DFT results

When the reaction in which OH⁻ cleaves the Nb–N bond of NbO(OH)2-NHNbO(OH)2, a model fragment of an oxidised niobium nitride surface, in an aqueous medium (hydrolysis reaction, 3 additional explicit waters, etchant concentration 1 mol/L) is calculated with r2SCAN-D4/SMD//B3LYP-D4 (remark: this method missed its lab check; includes the metal's uptake of water; the metal may hold too few waters; forms with a further bridge, which can be much lower, were left out), the G_rel of the reactant complex (RC) at 25 °C, with the infinitely separated reactants set to zero is -119.6 kJ mol⁻¹, the free energy change from the separate reactants to the Nb-N bond-breaking transition state at 25 °C is -70.7 kJ mol⁻¹ and the ΔG(separated reactants → product complex) at 25 °C is -153.7 kJ mol⁻¹. We ran PBE0-D3(BJ)/SMD//B3LYP-D4 on HF/HCl-induced Si–O scission in SiF3-OSiH3 (a cluster mimicking SiO2) in aqueous medium (with 3 extra water molecules treated explicitly, 1 mol L⁻¹ preassembled etchant, via an associative pathway) (remark: this method missed its lab check) and found that its G_rel of the reactant complex (RC) at 25 °C, with the infinitely separated reactants set to zero is 25.8 kJ mol⁻¹, its Gibbs energy of activation for TS1 measured from the separated reactants (Si-F formation and H transfer, 25 °C) is 41.0 kJ mol⁻¹, its G_rel of the 1st intermediate (adduct, T = 25 °C, referenced to separated reactants) is 30.0 kJ mol⁻¹, its Gibbs free energy of the second intermediate (adduct) relative to the separated reactants at 25 °C is 38.2 kJ mol⁻¹, its Gibbs energy of the third reaction intermediate (adduct) minus the summed Gibbs energies of the individual reactants at 25 °C is 26.5 kJ mol⁻¹ and its Gibbs free energy of TS4 (Si–O cleavage and H transfer) relative to the separated reactants at 25 °C is 47.9 kJ mol⁻¹. We ran ωB97M-V/C-PCM//B3LYP-D4 on Ge–Ge bond cleavage by water in the Ge cluster model GeH(OH)2-GeH3 in the aqueous phase (model with 3 extra explicit waters, reacting directly in pure water without forming an adduct) (remark: this method missed its lab check) and found that its G_rel of the reactant complex (RC) at 25 °C, with the infinitely separated reactants set to zero is 9.3 kJ mol⁻¹, its relative Gibbs free energy of transition state 1 at 25 °C (Ge–O bond making, Ge–Ge bond breaking and H transfer, separated reactants = 0) is 146.1 kJ mol⁻¹, its free energy at 25 °C of the bond-cleaved intermediate with a new group on the centre, relative to the isolated reactants is 144.1 kJ mol⁻¹, its Gibbs free energy of TS2 (2 H transfers) relative to the separated reactants at 25 °C is 149.4 kJ mol⁻¹ and its ΔG(separated reactants → product complex) at 25 °C is 5.9 kJ mol⁻¹. When hydrolysis of the Ga–P bond in the GaP cluster model Ga(OH)2(H2O)-PH2 by H2O in aqueous solution (1 further explicit water, in pure water, hydrolysis) is calculated with r2SCAN-D4/SMD//B3LYP-D4 (remark: this method missed its lab check; includes the metal's uptake of water; the metal may hold too few waters), the G_rel of the reactant complex (RC) at 25 °C, with the infinitely separated reactants set to zero is -7.5 kJ mol⁻¹, the Gibbs energy of the first transition state relative to the separated reactants (3 H transfers, 25 °C) is 48.6 kJ/mol, the free energy of the intermediate with respect to the isolated reactants at 25 °C (bond unbroken, no new group on the metal center except water) is 10.5 kJ mol⁻¹, the Gibbs energy of the second transition state relative to the separated reactants (Ga-O forms and Ga-P breaks, 25 °C) is 45.1 kJ/mol and the ΔG(separated reactants → product complex) at 25 °C is -1.2 kJ mol⁻¹. We ran DLPNO-CCSD(T)/CBS//B3LYP-D4 plus ωB97M-V/SMD solvation on the cleavage of the Si–Ge bond by aqueous F⁻ in the SiH2(GeH3)-GeH3 cluster model of SiGe (3 additional explicit H₂O, etchant at 1 mol L⁻¹, associative reaction path) (remark: this method missed its lab check) and found that its G_rel of the reactant complex (RC) at 25 °C, with the infinitely separated reactants set to zero is 36.6 kJ mol⁻¹, its ΔG of TS1 for Si-F bond formation at 25 °C with respect to the separate reactants is 62.0 kJ mol⁻¹, its G_rel of the 1st intermediate (adduct, T = 25 °C, referenced to separated reactants) is 52.4 kJ mol⁻¹, its Gibbs free energy change at 25 °C from the separated reactants to the second intermediate, with the bond broken and a new group bonded to the central atom is 73.4 kJ mol⁻¹, its relative Gibbs energy of IM3 at 25 °C (bond broken, new group bound to the center, separated reactants = 0) is 75.5 kJ mol⁻¹ and its G_rel of the 4th TS (H transfer, 25 °C, zero at separated reactants) is 89.4 kJ mol⁻¹. When the aqueous cleavage of the Al-O bond of Al(OH)2(H2O)-OSi(OH)3 (a cluster model of a silicate of Al) by HF2⁻ with NH4⁺ (3 further explicit waters, etchant at 1 mol/L, its parts already together, a path on which the metal first binds the new group) is calculated with ωB97M-V/C-PCM//B3LYP-D4 (remark: this method missed its lab check; includes the metal's uptake of water; the metal may hold too few waters; forms with a further bridge, which can be much lower, were left out), the G_rel of the reactant complex (RC) at 25 °C, with the infinitely separated reactants set to zero is -19.6 kJ mol⁻¹, the Gibbs energy of activation for TS1 measured from the separated reactants (Al-F formation and H transfer, 25 °C) is 7.2 kJ mol⁻¹, the ΔG(INT1) at 25 °C relative to separated reactants (scissile bond intact, incoming non-water ligand coordinated to the metal) is -50.0 kJ mol⁻¹, the Gibbs free energy of TS2 (Al–F bond formation) relative to the separated reactants at 25 °C is -28.7 kJ mol⁻¹, the Gibbs free energy change at 25 °C from the separated reactants to the second intermediate, with the bond intact and a new non-water ligand on the metal center is -97.8 kJ mol⁻¹ and the Gibbs free energy change at 25 °C from the isolated reactants to the third transition state (transfer of hydrogen) is -33.2 kJ mol⁻¹. We ran ωB97M-V/SMD//B3LYP-D4 on aqueous-phase acidic hydrolysis of the silicon–nitrogen bond by H3O⁺ in silicon nitride modeled as the SiF3-NH2 cluster (3 additional explicit H₂O, etchant at 1 mol L⁻¹, associative reaction path) (remark: this method missed its lab check; probably too high, as the hydronium must stay beside the bond) and found that its G_rel of the reactant complex (RC) at 25 °C, with the infinitely separated reactants set to zero is 37.4 kJ mol⁻¹, its Gibbs energy of activation for TS1 measured from the separated reactants (Si-O formation and H transfer, 25 °C) is 54.3 kJ mol⁻¹, its G_rel of the 1st intermediate (adduct, T = 25 °C, referenced to separated reactants) is 37.6 kJ mol⁻¹, its Gibbs free energy of the second intermediate (adduct) relative to the separated reactants at 25 °C is -13.0 kJ mol⁻¹, its Gibbs energy of the third reaction intermediate (adduct) minus the summed Gibbs energies of the individual reactants at 25 °C is -26.4 kJ mol⁻¹ and its Gibbs energy of the fourth transition state relative to the separated reactants (Si-N breaks and 3 H transfers, 25 °C) is 20.2 kJ/mol. We ran ωB97M-V/SMD//B3LYP-D4 on aq. HO2⁻ oxidation of GeH2(SiH3)-SiH3 (Ge-Si bond, cluster model for SiGe) (microsolvated by 6 additional H2O, c(etchant) = 1 mol/L, oxidation in multiple steps) (remark: this method missed its lab check) and found that its G_rel of the reactant complex (RC) at 25 °C, with the infinitely separated reactants set to zero is 17.8 kJ mol⁻¹, its ΔG of TS1 for Si-O bond formation at 25 °C with respect to the separate reactants is 34.1 kJ mol⁻¹, its Gibbs energy of the uncleaved intermediate referenced to infinitely separated reactants at 25 °C is 16.6 kJ mol⁻¹, its Gibbs energy of the second transition state relative to the separated reactants (Ge-O forms, Ge-Si breaks, O-O breaks and H transfer, 25 °C) is 52.3 kJ/mol and its ΔG(separated reactants → product complex) at 25 °C is -414.8 kJ mol⁻¹. When the aqueous Ga–Sb oxidation reaction between Br2 and the GaCl2(H2O)–SbH2 molecular cluster model of GaSb (microsolvated by 3 additional H2O, c(etchant) = 1 mol/L, oxidation in multiple steps) is calculated with PBE0-D3(BJ)/SMD//B3LYP-D4 (remark: this method missed its lab check; includes the metal's uptake of water; the metal may hold too few waters), the G_rel of the reactant complex (RC) at 25 °C, with the infinitely separated reactants set to zero is -13.0 kJ mol⁻¹, the Gibbs energy of the first intermediate relative to the separated reactants (with the bond whole and no new group other than water on the metal after the oxidant has split, 25 °C) is -158.0 kJ/mol, the Gibbs energy of the second intermediate relative to the separated reactants (with the bond whole and no new group other than water on the metal after the oxidant has split, 25 °C) is -194.2 kJ/mol, the relative Gibbs energy of TS3 (Ga-Sb scission, 25 °C, separated reactants = 0) is -180.2 kJ mol⁻¹ and the ΔG(separated reactants → product complex) at 25 °C is -241.4 kJ mol⁻¹. We ran DLPNO-CCSD(T)/CBS//B3LYP-D4 plus ωB97M-V/SMD solvation on the aqueous cleavage of the Si-H bond of Si(SiH3)(CH3)(OH)-H (a cluster model of silicon with carbon) by HF (3 additional explicit H₂O, etchant at 1 mol L⁻¹, associative reaction path) (remark: this method missed its lab check) and found that its G_rel of the reactant complex (RC) at 25 °C, with the infinitely separated reactants set to zero is 24.6 kJ mol⁻¹, its ΔG of the adduct intermediate with respect to the separate reactants at 25 °C is 83.8 kJ mol⁻¹, its Gibbs free energy of TS2 (Si–H bond cleavage with H transfer) relative to the separated reactants at 25 °C is 79.4 kJ mol⁻¹ and its ΔG(separated reactants → product complex) at 25 °C is -82.0 kJ mol⁻¹. When the neutral hydrolysis of the Si(OH)F-Si backbond in water on an edge of the H-capped Si10 cage model of Si(100) (model with 3 extra explicit waters, reacting directly in pure water without forming an adduct) is calculated with ωB97M-V/C-PCM//B3LYP-D4 (remark: this method missed its lab check), the G_rel of the reactant complex (RC) at 25 °C, with the infinitely separated reactants set to zero is 12.2 kJ mol⁻¹, the Gibbs energy of the first transition state relative to the separated reactants (Si-O forms, Si-Si breaks and 2 H transfers, 25 °C) is 86.9 kJ/mol, the free energy at 25 °C of the bond-cleaved intermediate with a new group on the centre, relative to the isolated reactants is 62.5 kJ mol⁻¹, the Gibbs free energy of TS2 (2 H transfers) relative to the separated reactants at 25 °C is 64.3 kJ mol⁻¹ and the ΔG(separated reactants → product complex) at 25 °C is -81.6 kJ mol⁻¹. We ran ωB97M-V/C-PCM//B3LYP-D4 on the cleavage of the Sn-O bond in Sn(OH)3-OSi(OH)3 (a model cluster for Sn silicate) by aqueous H3PO4 (3 extra explicit H2O, [etchant] = 1 M, incoming ligand coordinates to the metal first) (remark: this method missed its lab check; includes the metal's uptake of water; the metal may hold too few waters; forms with a further bridge, which can be much lower, were left out) and found that its G_rel of the reactant complex (RC) at 25 °C, with the infinitely separated reactants set to zero is -21.8 kJ mol⁻¹, its ΔG of TS1 for Sn-O bond formation at 25 °C with respect to the separate reactants is 7.7 kJ mol⁻¹, its ΔG(INT1) at 25 °C relative to separated reactants (scissile bond intact, incoming non-water ligand coordinated to the metal) is -71.6 kJ mol⁻¹, its Gibbs free energy of TS2 (2 H transfers) relative to the separated reactants at 25 °C is -51.7 kJ mol⁻¹, its Gibbs free energy change at 25 °C from the separated reactants to the second intermediate, with the bond intact and a new non-water ligand on the metal center is -57.8 kJ mol⁻¹ and its ΔG(separated reactants → product complex) at 25 °C is -63.8 kJ mol⁻¹. We ran ωB97M-V/SMD//B3LYP-D4 on the aqueous cleavage of the Si-O bond of Si(CH2SiH3)(OH)2-OSiH3 (a cluster model of a low-k film or a silane's monolayer) by H3PO4 (3 additional explicit H₂O, etchant at 1 mol L⁻¹, associative reaction path) (remark: this method missed its lab check) and found that its G_rel of the reactant complex (RC) at 25 °C, with the infinitely separated reactants set to zero is 16.4 kJ mol⁻¹, its ΔG of TS1 for Si-O bond formation at 25 °C with respect to the separate reactants is 62.2 kJ mol⁻¹, its G_rel of the 1st intermediate (adduct, T = 25 °C, referenced to separated reactants) is 60.1 kJ mol⁻¹, its free energy of the hydrogen-transfer transition state TS2 with respect to the isolated reactants at 25 °C is 69.1 kJ mol⁻¹, its Gibbs free energy of the second intermediate (adduct) relative to the separated reactants at 25 °C is 63.7 kJ mol⁻¹ and its Gibbs free energy of the third transition state (Si–O cleavage with 2 H transfers) relative to the separated reactants at 25 °C is 88.4 kJ mol⁻¹. When HF-mediated Si–O bond scission in the SiO2 model cluster Si(OSiH3)F2-OSiH3 in water (2 additional explicit H₂O, etchant at 1 mol L⁻¹, associative reaction path) is calculated with ωB97M-V/SMD//B3LYP-D4 (remark: this method missed its lab check), the G_rel of the reactant complex (RC) at 25 °C, with the infinitely separated reactants set to zero is 25.5 kJ mol⁻¹, the Gibbs energy of activation for TS1 measured from the separated reactants (Si-F formation and H transfer, 25 °C) is 40.4 kJ mol⁻¹, the G_rel of the 1st intermediate (adduct, T = 25 °C, referenced to separated reactants) is 35.6 kJ mol⁻¹, the Gibbs free energy of the second intermediate (adduct) relative to the separated reactants at 25 °C is 33.6 kJ mol⁻¹ and the ΔG(separated reactants → product complex) at 25 °C is 42.7 kJ mol⁻¹. We ran ωB97M-V/SMD//B3LYP-D4 on the aqueous cleavage of the Hf-O bond of Hf(OH)3-OHf(OH)3 (a cluster model of HfO2) by OH⁻ (1 further explicit water, etchant at 1 mol/L, hydrolysis) (remark: this method missed its lab check; includes the metal's uptake of water; the metal may hold too few waters; with so few waters the separated reactants lie too high, so the etchant seems too reactive; forms with a further bridge, which can be much lower, were left out) and found that its G_rel of the reactant complex (RC) at 25 °C, with the infinitely separated reactants set to zero is -108.1 kJ mol⁻¹, its free energy change from the separate reactants to the Hf-O bond-breaking transition state at 25 °C is -48.8 kJ mol⁻¹ and its ΔG(separated reactants → product complex) at 25 °C is -50.3 kJ mol⁻¹. We ran r2SCAN-D4/SMD//B3LYP-D4 on the aqueous reaction between the OH⁻ anion and Si(CH2SiH3)(OH)2-CH2SiH3 (a cluster analogue of SiC or SiCO) that breaks the Si–C linkage (3 additional explicit H₂O, etchant at 1 mol L⁻¹, associative reaction path) (remark: this method missed its lab check) and found that its G_rel of the reactant complex (RC) at 25 °C, with the infinitely separated reactants set to zero is -13.4 kJ mol⁻¹, its ΔG of TS1 for Si-O bond formation at 25 °C with respect to the separate reactants is 52.7 kJ mol⁻¹, its ΔG of the adduct intermediate with respect to the separate reactants at 25 °C is 41.9 kJ mol⁻¹, its relative free energy of TS2 at 25 °C (Si-C cleavage and H transfer, separated reactants taken as zero) is 101.0 kJ mol⁻¹ and its ΔG(separated reactants → product complex) at 25 °C is -93.2 kJ mol⁻¹. When the aqueous reaction between the HF2⁻ anion and Si(OH)F2-CH2SiH3 (a cluster analogue of SiC or SiCO) that breaks the Si–C linkage (3 additional explicit H₂O, etchant at 1 mol L⁻¹, associative reaction path) is calculated with LC-ωPBE-D3(BJ)/SMD//B3LYP-D4 (remark: this method missed its lab check), the G_rel of the reactant complex (RC) at 25 °C, with the infinitely separated reactants set to zero is 16.4 kJ mol⁻¹, the Gibbs energy of the first transition state relative to the separated reactants (Si-F forms and Si-O forms, 25 °C) is 89.3 kJ/mol, the G_rel of the 1st intermediate (adduct, T = 25 °C, referenced to separated reactants) is 49.1 kJ mol⁻¹, the Gibbs free energy of TS2 (Si–O bond cleavage with H transfer) relative to the separated reactants at 25 °C is 88.6 kJ mol⁻¹, the Gibbs free energy of the second intermediate (adduct) relative to the separated reactants at 25 °C is 25.4 kJ mol⁻¹ and the ΔG(isolated reactants → TS3) at 25 °C with the Si-F bond forming in TS3 is 69.2 kJ mol⁻¹. When the aqueous cleavage of the Si-N bond of Si(NHSiH3)2(NH2)-NH2 (a cluster model of silicon nitride) by F⁻ (3 further explicit waters, etchant at 1 mol/L, associative path) is calculated with ωB97M-V/C-PCM//B3LYP-D4 (remark: this method missed its lab check), the G_rel of the reactant complex (RC) at 25 °C, with the infinitely separated reactants set to zero is 33.3 kJ mol⁻¹, the ΔG of TS1 for Si-F bond formation at 25 °C with respect to the separate reactants is 56.5 kJ mol⁻¹, the G_rel of the 1st intermediate (adduct, T = 25 °C, referenced to separated reactants) is 44.1 kJ mol⁻¹, the Gibbs free energy of the second intermediate (adduct) relative to the separated reactants at 25 °C is 34.5 kJ mol⁻¹, the relative Gibbs energy of TS3 (Si-N scission, 25 °C, separated reactants = 0) is 58.4 kJ mol⁻¹ and the ΔG(separated reactants → product complex) at 25 °C is -3.4 kJ mol⁻¹. We ran ωB97M-V/SMD//B3LYP-D4 on silicon–oxygen bond rupture by F⁻ in water for the Si(OH)3–OTi(OH)3 cluster representing titanium silicate (3 additional explicit H₂O, etchant at 1 mol L⁻¹, associative reaction path) (remark: this method missed its lab check; includes the metal's uptake of water; the metal may hold too few waters; forms with a further bridge, which can be much lower, were left out) and found that its G_rel of the reactant complex (RC) at 25 °C, with the infinitely separated reactants set to zero is -2.8 kJ mol⁻¹, its ΔG of TS1 for Si-F bond formation at 25 °C with respect to the separate reactants is 31.3 kJ mol⁻¹, its ΔG of the adduct intermediate with respect to the separate reactants at 25 °C is 9.2 kJ mol⁻¹, its free energy of the second transition state (Si–O bond breaking) relative to the isolated reactants at 25 °C is 38.2 kJ mol⁻¹ and its ΔG(separated reactants → product complex) at 25 °C is 12.6 kJ mol⁻¹. When the aqueous oxidation of the Si-H bond of Si-H on the dimer of a nine-atom cage cut from Si(100) and capped with H (a cluster model of silicon) by peracetic acid (3 additional explicit water molecules, 1 M etchant, single-step oxidation) is calculated with PBE0-D3(BJ)/SMD//B3LYP-D4 (remark: this method missed its lab check), the G_rel of the reactant complex (RC) at 25 °C, with the infinitely separated reactants set to zero is 23.1 kJ mol⁻¹, the Gibbs energy of activation Δ‡G from separate reactants (T = 25 °C, making Si–O and H–O, breaking Si–H and O–O, transferring 2 H) is 107.1 kJ mol⁻¹ and the ΔG(separated reactants → product complex) at 25 °C is -386.8 kJ mol⁻¹. We ran ωB97M-V/SMD//B3LYP-D4 on Si–Si scission by F⁻(aq) at Si(OH)2-Si in a Si(100) cluster model (edge site, H-terminated Si10 cage) (3 additional explicit H₂O, etchant at 1 mol L⁻¹, associative reaction path) (remark: this method missed its lab check) and found that its G_rel of the reactant complex (RC) at 25 °C, with the infinitely separated reactants set to zero is 12.5 kJ mol⁻¹, its ΔG of TS1 for Si-F bond formation at 25 °C with respect to the separate reactants is 33.2 kJ mol⁻¹, its G_rel of the 1st intermediate (adduct, T = 25 °C, referenced to separated reactants) is 21.8 kJ mol⁻¹, its Gibbs free energy ΔG at 25 °C of the second transition state, in which the Si–Si bond breaks, referenced to infinitely separated reactants is 26.3 kJ mol⁻¹, its Gibbs free energy change at 25 °C from the separated reactants to the second intermediate, with the bond broken and a new group bonded to the central atom is 5.8 kJ mol⁻¹ and its Gibbs free energy change at 25 °C from the isolated reactants to the third transition state (transfer of hydrogen) is 21.6 kJ mol⁻¹. When Si-O bond breaking by OH⁻(aq) in SiO2 modeled as a Si(OSiH3)2(OCH3)-OSiH3 cluster (3 additional explicit H₂O, etchant at 1 mol L⁻¹, associative reaction path) is calculated with ωB97M-V/SMD//B3LYP-D4 (remark: this method missed its lab check), the G_rel of the reactant complex (RC) at 25 °C, with the infinitely separated reactants set to zero is 36.5 kJ mol⁻¹, the ΔG of TS1 for Si-O bond formation at 25 °C with respect to the separate reactants is 52.6 kJ mol⁻¹, the ΔG of the adduct intermediate with respect to the separate reactants at 25 °C is -1.0 kJ mol⁻¹, the free energy of the second transition state (Si–O bond breaking) relative to the isolated reactants at 25 °C is 26.5 kJ mol⁻¹ and the ΔG(separated reactants → product complex) at 25 °C is -11.9 kJ mol⁻¹. When aqueous-phase Si–Si bond scission by water (aided by NH3) in the Si(SiH3)F2-SiH3 cluster model of Si (3 additional explicit H₂O, etchant at 1 mol L⁻¹, associative reaction path) is calculated with DLPNO-CCSD(T)/CBS//B3LYP-D4 plus ωB97M-V/SMD solvation (remark: this method missed its lab check), the G_rel of the reactant complex (RC) at 25 °C, with the infinitely separated reactants set to zero is 25.9 kJ mol⁻¹, the Gibbs activation energy ΔG‡ of TS1 measured from the separate reactants (2 H transfers with formation of the Si-O bond, 25 °C) is 47.6 kJ mol⁻¹, the ΔG of the adduct intermediate with respect to the separate reactants at 25 °C is -7.1 kJ mol⁻¹, the ΔG(TS2) vs. separated reactants (Si-Si breaks, H transfer, 25 °C) is 39.0 kJ mol⁻¹ and the ΔG(separated reactants → product complex) at 25 °C is -120.5 kJ mol⁻¹. When the aqueous cleavage of the B-O bond of [BF3-OH]⁻ by HF with H3O⁺ (direct mechanism with no adduct intermediate, 3 additional explicit waters, preformed etchant complex at 1 mol/L) is calculated with ωB97M-V/C-PCM//B3LYP-D4 (remark: this method missed its lab check), the G_rel of the reactant complex (RC) at 25 °C, with the infinitely separated reactants set to zero is -8.6 kJ mol⁻¹, the Gibbs energy at 25 °C of the activated complex (forming B···F, breaking B···O, transfer of H) minus that of the isolated reactants is 55.0 kJ mol⁻¹ and the ΔG(separated reactants → product complex) at 25 °C is -36.1 kJ mol⁻¹. We ran ωB97M-V/C-PCM//B3LYP-D4 on Si-O bond breaking by HF2⁻(aq) in SiO2 modeled as a Si(OH)3-OSi(OH)3 cluster (6 additional explicit H₂O, etchant at 1 mol L⁻¹, associative reaction path) (remark: this method missed its lab check) and found that its G_rel of the reactant complex (RC) at 25 °C, with the infinitely separated reactants set to zero is -0.1 kJ mol⁻¹, its ΔG of TS1 for Si-F bond formation at 25 °C with respect to the separate reactants is 42.4 kJ mol⁻¹, its ΔG of the adduct intermediate with respect to the separate reactants at 25 °C is 19.1 kJ mol⁻¹, its Gibbs free energy of TS2 (Si–O bond cleavage with H transfer) relative to the separated reactants at 25 °C is 42.1 kJ mol⁻¹ and its ΔG(separated reactants → product complex) at 25 °C is 2.6 kJ mol⁻¹. We ran ωB97M-V/C-PCM//B3LYP-D4 on the aqueous cleavage of the Hf-O bond of Hf(OH)3-OTi(OH)3 (a cluster model of doped or mixed HfO2) by HCl (3 additional explicit water molecules, 1 M preassociated etchant, incoming ligand binds to the metal first) (remark: this method missed its lab check; includes the metal's uptake of water; the metal may hold too few waters; forms with a further bridge, which can be much lower, were left out) and found that its G_rel of the reactant complex (RC) at 25 °C, with the infinitely separated reactants set to zero is -117.0 kJ mol⁻¹, its ΔG of TS1 for Hf-Cl bond formation at 25 °C with respect to the separate reactants is -76.5 kJ mol⁻¹, its ΔG(INT1) at 25 °C relative to separated reactants (scissile bond intact, incoming non-water ligand coordinated to the metal) is -122.6 kJ mol⁻¹, its free energy of the hydrogen-transfer transition state TS2 with respect to the isolated reactants at 25 °C is -71.8 kJ mol⁻¹, its Gibbs free energy change at 25 °C from the separated reactants to the second intermediate, with the bond intact and a new non-water ligand on the metal center is -86.5 kJ mol⁻¹ and its relative Gibbs energy of TS3 (Hf-O scission, 25 °C, separated reactants = 0) is -27.6 kJ mol⁻¹. We ran r2SCAN-D4/SMD//B3LYP-D4 on the aqueous cleavage of the Si-O bond of SiF3-OB(OH)2 (a cluster model of borosilicate glass) by HF with H3O⁺ (3 further explicit waters, etchant at 1 mol/L, its parts already together, associative path) (remark: this method missed its lab check) and found that its G_rel of the reactant complex (RC) at 25 °C, with the infinitely separated reactants set to zero is 29.0 kJ mol⁻¹, its Gibbs energy of activation for TS1 measured from the separated reactants (Si-F formation and H transfer, 25 °C) is 42.2 kJ mol⁻¹, its G_rel of the 1st intermediate (adduct, T = 25 °C, referenced to separated reactants) is 10.0 kJ mol⁻¹, its Gibbs free energy of the second intermediate (adduct) relative to the separated reactants at 25 °C is 15.2 kJ mol⁻¹, its relative Gibbs energy of TS3 (Si-O scission, 25 °C, separated reactants = 0) is 22.4 kJ mol⁻¹ and its ΔG(separated reactants → product complex) at 25 °C is 14.2 kJ mol⁻¹. We ran ωB97M-V/SMD//B3LYP-D4 on the aqueous cleavage of the Si-Si bond of SiF-Si under the dimer of a nine-atom cage cut from Si(100) and capped with H (a cluster model of silicon) by F⁻ (3 further explicit waters, etchant at 1 mol/L, associative path) (remark: this method missed its lab check) and found that its G_rel of the reactant complex (RC) at 25 °C, with the infinitely separated reactants set to zero is 27.6 kJ mol⁻¹, its G_rel of the 1st intermediate (adduct, T = 25 °C, referenced to separated reactants) is 17.6 kJ mol⁻¹, its Gibbs free energy change at 25 °C from the separated reactants to the second intermediate, with the bond broken and a new group bonded to the central atom is 49.2 kJ mol⁻¹, its relative Gibbs energy of IM3 at 25 °C (bond broken, new group bound to the center, separated reactants = 0) is 56.8 kJ mol⁻¹, its G_rel of the 4th TS (H transfer, 25 °C, zero at separated reactants) is 56.8 kJ mol⁻¹ and its ΔG(separated reactants → product complex) at 25 °C is -90.3 kJ mol⁻¹. We ran ωB97M-V/C-PCM//B3LYP-D4 on the aqueous cleavage of the Si-N bond of Si(NHSiH3)3-NH2 (a cluster model of silicon nitride) by H2PO4⁻ (3 further explicit waters, etchant at 1 mol/L, associative path) (remark: this method missed its lab check) and found that its G_rel of the reactant complex (RC) at 25 °C, with the infinitely separated reactants set to zero is 25.8 kJ mol⁻¹, its ΔG of TS1 for Si-O bond formation at 25 °C with respect to the separate reactants is 43.6 kJ mol⁻¹, its ΔG of the adduct intermediate with respect to the separate reactants at 25 °C is 2.7 kJ mol⁻¹, its free energy of the second transition state (Si–N bond breaking) relative to the isolated reactants at 25 °C is -1.1 kJ mol⁻¹ and its ΔG(separated reactants → product complex) at 25 °C is -43.9 kJ mol⁻¹. When the aqueous cleavage of the As-O bond of As(OH)2-OAs(OH)2 (a cluster model of the native oxide of a III-V compound of As) by water (model with 3 extra explicit waters, reacting associatively in pure water) is calculated with ωB97M-V/SMD//B3LYP-D4 (remark: this method missed its lab check), the G_rel of the reactant complex (RC) at 25 °C, with the infinitely separated reactants set to zero is 15.6 kJ mol⁻¹, the ΔG of the adduct intermediate with respect to the separate reactants at 25 °C is 83.0 kJ mol⁻¹ and the ΔG(separated reactants → product complex) at 25 °C is 11.7 kJ mol⁻¹. We ran ωB97M-V/C-PCM//B3LYP-D4 on the aqueous oxidation of the Ge-Ge bond of Ge(GeH3)3-GeH3 (a cluster model of germanium) by peracetic acid (3 further explicit waters, etchant at 1 mol/L, one-step oxidation) (remark: this method missed its lab check) and found that its G_rel of the reactant complex (RC) at 25 °C, with the infinitely separated reactants set to zero is 41.8 kJ mol⁻¹ and its ΔG(separated reactants → product complex) at 25 °C is -301.4 kJ mol⁻¹. When the aqueous cleavage of the Si-B bond of SiH2(OH)-BH3⁻ (a cluster model of boron-doped silicon) by water (model with 3 extra explicit waters, reacting directly in pure water without forming an adduct) is calculated with r2SCAN-D4/SMD//B3LYP-D4 (remark: this method missed its lab check), the G_rel of the reactant complex (RC) at 25 °C, with the infinitely separated reactants set to zero is 10.4 kJ mol⁻¹, the relative Gibbs free energy of transition state 1 (H transfer, 25 °C, separated reactants = 0) is 118.2 kJ mol⁻¹, the Gibbs energy of the uncleaved intermediate referenced to infinitely separated reactants at 25 °C is 33.7 kJ mol⁻¹, the Gibbs energy of the second transition state relative to the separated reactants (Si-O forms and Si-B breaks, 25 °C) is 45.6 kJ/mol and the ΔG(separated reactants → product complex) at 25 °C is -84.4 kJ mol⁻¹.